Computed values

Q: What does r²SCAN+rVV10 give for a slab model of the orthorhombic Pca21 Hf₀.₅Zr₀.₅O₂ (011) surface (free-standing, 8 cation layers) (polar axis c, Hf and Zr in alternate planes, 1×2 cell, with 1 × (OH⁻ added on the positive face and H⁺ added on the negative face) per 75 Å² cell) (remark: not checked against measurements)?
A: The mean metal–OH distance for OH bonded to 2 metal atoms at the negative polar face is 2.21 Å and the mean Bader charge on OH bonded to 2 cations at the negative polar face is -0.71 e.

Task: estimate the rev-vdW-DF2 result for Rh(CH₂CHCH₂)₃* → Rh(CH₂CHCH₂)₂(CH₂CHCH)* + H* on Rh(111) precovered with 7.6 CO/nm² (1.57 nm² cell).
Answer: d(C–H) at the transition state for the bond being cleaved 1.62 Å, imaginary frequency of the transition state (magnitude, rigid slab) 790 cm-1, net Bader charge on the adsorbate in the activated complex 0.66 e and change in forward activation energy on including zero-point energy -0.18 eV